Computed values

r2SCAN predicts that the Zn<sub>5</sub>Cu<sub>4</sub>Rh (110) surface (P4/mmm) (6.3-Å-thick slab) (remark: doubtful: the cells may differ in a second way, such as a distortion that only some of them made, so their differences needn't come from the stated change) has an E<sub>vac</sub> − E<sub>F</sub> of 4.7 eV.
HSE06 predicts that the ZnNiPtHf (100) surface (I-4m2) (5.9-Å-thick slab) has an E<sub>vac</sub> − E<sub>F</sub> of 4.1 eV.
HSE06+D3(BJ) predicts that a two-dimensional (2D) nanosheet of TiSe<sub>2</sub> (R-3m) (2-layer-thick film) has an E<sub>vac</sub> − E<sub>F</sub> of 5.3 eV.
r2SCAN gives a (110) film of MgCo3Al2 (about 8 Å thick, with Ga for the outermost Al) (remark: doubtful) an E<sub>vac</sub> − E<sub>F</sub> of 4.0 eV.
HSE06 gives a (100)-oriented slab of CuPd<sub>2</sub>Hf (~8 Å slab cut parallel to {110} of the tetragonal parent structure, with Au occupying the outermost Cu sites) an E<sub>vac</sub> − E<sub>F</sub> of 4.3 eV.
PBEsol predicts that the RhMoTi<sub>3</sub> (001) surface (Cmcm) (8.8-Å-thick slab) has an E<sub>vac</sub> − E<sub>F</sub> of 4.5 eV.
PBEsol gives the Ni<sub>2</sub>Pd (10-11) surface (P-3m1) (8.8-Å-thick slab) an E<sub>vac</sub> − E<sub>F</sub> of 4.9 eV.
r2SCAN gives the CoZrGe (001) surface (P4/nmm) (12.8-Å-thick slab) an E<sub>vac</sub> − E<sub>F</sub> of 3.0 eV.
HSEsol gives the Sn<sub>3</sub>CuAu (010) surface (P-1) (13.8-Å-thick slab) an E<sub>vac</sub> − E<sub>F</sub> of 4.4 eV.
HSE06 predicts that the ZnPtBa (11-20) surface (P-6m2) (17.5-Å-thick slab) has an E<sub>vac</sub> − E<sub>F</sub> of 2.7 eV.
r2SCAN gives the Fe<sub>5</sub>As (010) surface (Cmmm) (11.8-Å-thick slab) (remark: doubtful) an E<sub>vac</sub> − E<sub>F</sub> of 4.7 eV.
r2SCAN gives the InAu<sub>2</sub> (101) surface (I4/mcm) (11.4-Å-thick slab) an E<sub>vac</sub> − E<sub>F</sub> of 4.6 eV.